C15 Al2Sc by DFT-PBE => density of states within about 0.4 eV of the Fermi energy 0.540 states/eV per atom
Tl2Zr3Mg3 [Amm2], Nb substitutional on Zr (site 1 of 2), x_Nb = 16.7% by DFT-PBE => density of states within about 0.4 eV of the Fermi energy 0.664 states/eV per atom
Li2AgIn [F-43m], Ni substituting for Ag, 1 in 8 by DFT (LDA) => density of states within about 0.4 eV of the Fermi energy 0.341 states/eV per atom
VNbTaN3 [P3m1], neutral antisite vanadium on the Ta sublattice, calculated in a cell of 24 atoms by DFT (LDA) => density of states within about 0.4 eV of the Fermi energy 0.166 states/eV per atom
Co2Sr2O5 [P4/mmm] by SCAN (remark: doubtful) => density of states within about 0.4 eV of the Fermi energy 0.348 states/eV per atom, near-E_F spin polarization -75.65 %
fcc titanium by rev-vdW-DF2 => density of states within about 0.4 eV of the Fermi energy 1.639 states/eV per atom
CuGaTe2 [R3m], Pb substituting for Cu, 1 in 7 by DFT-PBE => density of states within about 0.4 eV of the Fermi energy 0.264 states/eV per atom
Sn4Ni3Co3Te3S [Cm] by DFT (LDA) => density of states within about 0.4 eV of the Fermi energy 0.684 states/eV per atom
Al3B3N3SbP2 [P-62m] by PBE+D3(BJ) (remark: doubtful) => density of states within about 0.4 eV of the Fermi energy 0.056 states/eV per atom
Cu2AlInF8 [Immm] by DFT-r2SCAN (remark: doubtful) => density of states within about 0.4 eV of the Fermi energy 0.175 states/eV per atom
Si4GeC3 [P-43m], neutral C vacancy, calculated in a cell of 32 atoms by DFT-PBE => density of states within about 0.4 eV of the Fermi energy 0.047 states/eV per atom
CaCu5-type Ni5Y, Fe substitutional on Ni (6-fold site), x_Fe = 10% by DFT-PBE => density of states within about 0.4 eV of the Fermi energy 1.094 states/eV per atom, near-E_F spin polarization -38.21 %, total spin magnetic moment of the cell 5.278 μB, maximum local spin moment 2.523 μB
PrSrBaSbO6 [F-43m] by revTPSS (remark: doubtful: the cells may be in different spin or electronic states, so their differences needn't come from the stated change) => density of states within about 0.4 eV of the Fermi energy 0.385 states/eV per atom, near-E_F spin polarization 99.64 %, maximum local spin moment 1.822 μB
ScAuGe [P63mc], neutral Ge vacancy, 36-atom cell by DFT-PBE (remark: doubtful) => density of states within about 0.4 eV of the Fermi energy 0.350 states/eV per atom
BiCuOTe [P4/nmm], Sb substitutional on Te, 1 in every 8 substituted by DFT-PBE => density of states within about 0.4 eV of the Fermi energy 0.180 states/eV per atom
OsHf [R-3m], Nb substitutional on Hf, doped at 1 in 16, biaxially strained by +2% in the (111) plane by AM05 => density of states within about 0.4 eV of the Fermi energy 0.221 states/eV per atom